compound; symmetry; theory; result
Y2Rh4Ge3Sb; P-4m2; r2SCAN meta-GGA; N(EF) including spin-orbit coupling 0.40 per eV per atom
LaAuIn2; Cmcm; r2SCAN meta-GGA; N(EF) including spin-orbit coupling 0.43 per eV per atom
monoclinic CdTlK2Br6; P21/c; r2SCAN+rVV10; N(EF) including spin-orbit coupling 0.38 per eV per atom
hexagonal ZnIr4La; P-6m2; r2SCAN meta-GGA; "N(EF) including spin-orbit coupling 0.77 per eV per atom; E_coh with spin-orbit coupling 5.65 eV per atom"
tetragonal Ru2HfY; P4/mmm; r2SCAN meta-GGA; "N(EF) including spin-orbit coupling 0.38 per eV per atom; E_coh with spin-orbit coupling 6.12 eV per atom"
monoclinic PdGeBi; C2/m; r2SCAN meta-GGA; N(EF) including spin-orbit coupling 0.36 per eV per atom
monoclinic Sn3AlSr3; C2/m; r2SCAN meta-GGA; N(EF) including spin-orbit coupling 0.25 per eV per atom
monoclinic Th6PSe3S2; C2/m; r2SCAN+rVV10; N(EF) including spin-orbit coupling 0.60 per eV per atom